Simulation summary

At the DFT-HSE06 level, an O vacancy near the interface of monoclinic HfO2(001) on amorphous SiO2 (0.2 Å into the monoclinic HfO2 from interface 1, at a site bonded to 2 Hf + 1 Si) (remark: one site in one model; one charge is only metastable; the defect moves or rebonds away from this site; this method missed its lab check) shows a trap level Et(+2/+1) above EV of monoclinic HfO2 of 6.41 eV, an E_CBM(monoclinic HfO2) − ε(+2/+1) of -0.73 eV, a thermodynamic transition level ε(+2/+1) relative to the valence band maximum of amorphous SiO2 of 6.95 eV and a separation between the amorphous SiO2 conduction-band edge and the +2/+1 trap level, EC − Et of 0.52 eV.